low-density a-InGaZnO$_4$ model with ρ = 5.53 g·cm⁻³, O atom (bonded to 1 In, 1 Ga and 2 Zn; 2.99 Å from the defect) at interstitial H (charge -1; as H on metal; nearest metals Ga at 1.6 Å, Zn at 2.0 Å, Ga at 2.6 Å, Zn at 3.1 Å and In at 3.2 Å) by HSE06 on r2SCAN geometries (remark: such values missed their lab check; a learned potential made the glass; usually not the lowest form at this charge; the sign means little, as η is near 1) -> quadrupole coupling C_Q of ¹⁷O 3.42 MHz